DFT results

(0 1 0)-oriented Rh5V surface (Cmmm, no. 65), 22.5-Å-thick slab; HSE06 (remark: doubtful: it includes the strain energy of another functional's geometry); surface energy σ: 2.3 J/m²